Simulation summary

## hydroxylated α-quartz SiO2(0001) (9.7 geminal silanols/nm²), etch step (*O)SiF3 + CH3F(g) → *OCH3 + SiF4(g) (CH3F breaking the last Si-O back bond; once the site has reacted with 1 HF), supercell cross-section 1.44 nm²
rev-vdW-DF2//r2SCAN+rVV10 results
remark: r2SCAN+rVV10 missed its lab check on barriers; other bonds change too
activation barrier relative to the adsorbed reactants: 3.86 eV
ETS (relative to separated reactants): 3.49 eV
Ea,rev (from adsorbed products): 3.46 eV

## wurtzite AlN [P63mc], Ti replacing Al next to Sc replacing Al (TiAl–ScAl), charge -1, spin 1, about Cs symmetry, nucleus: N with 2 Al at 1.81 Å, 1 Ti at 2.03 Å and 1 Sc at 2.05 Å, 2.03 Å from the atom with the most spin
HSE06 results
¹⁴N principal hyperfine coupling constant (smallest in magnitude): -1.92 MHz
¹⁴N HFC principal value Aii (second largest in magnitude): -3.22 MHz
largest-magnitude principal component of the nitrogen-14 hyperfine interaction: -4.57 MHz
core spin-polarisation contribution to the ¹⁴N Fermi contact term: 0.27 MHz

## bare Ir(111), reaction WF6 → WF5* + F* (dissociative adsorption), 1.02 nm² cell
transition-state theory on rev-vdW-DF2//r2SCAN+rVV10 results
remark: r2SCAN+rVV10 missed its lab check on barriers; the saddle may be that of another motion
log10 of the rate constant in s⁻¹ from the adsorbed state at 300 °C: 4.5
log10 of the rate constant in s⁻¹ from the adsorbed state at 400 °C: 5.5

## amorphous In-Ga oxide (In:Ga = 3:1), O atom (bonded to 2 In and 1 Ga; 3.52 Å from the defect) at an O vacancy holding two H (charge +2; as one H on metal and a hydroxyl; the missing O was bonded to 2 In and 2 Ga; nearest metals Ga at 1.8 Å, In at 2.4 Å, Ga at 2.4 Å, In at 2.4 Å and Ga at 3.4 Å)
r2SCAN results
remark: such values missed their lab check; a learned potential made the glass
nuclear quadrupole coupling constant C_Q of ¹⁷O: 5.40 MHz
η (EFG): 0.27